crystal & space group & system & functional & remark & work function [eV] \\
\hline
(001)-oriented Fe$_2$Pd$_7$ surface & Fmmm & 11.6-Å-thick slab & HSEsol & - & 4.77 \\
Sc3Ru2Al & P4/mmm & (101) surface, 12.3 Å film & HISS & - & 3.76 \\
NaO3 & Imm2 & (010) surface, 13.5 Å film & vdW-DF & - & 5.35 \\
(110)-oriented Fe$_4$Pt$_3$Ni surface & P4/mmm & 3.8-Å-thick slab & HSE06 hybrid DFT & doubtful: the cells may be in different spin or electronic states, so their differences needn't come from the stated change & 4.77 \\